| formula | case | theory | remark | infrared intensity lost (per cell, as that of one line of the same height) [km/mol] |
|---|---|---|---|---|
| α-cristobalite SiO2(101) surface with 4.9 single silanol groups per nm² | loss peak (mostly the antisymmetric Si-O stretch of O bonded to two Si) in the infrared difference spectrum (after less before, reacting groups only, field normal to the surface, 20 cm-1 line width) of the step O-SiMe3* + SiH2Cl2 → O-SiH2Cl* + SiMe3Cl (earlier: SiMe3(NMe2) binds at O-H and loses NMe2 as HNMe2), 1.6 nm² cell | r2SCAN+rVV10 | not checked against measurements; the product may have lower forms | 310 |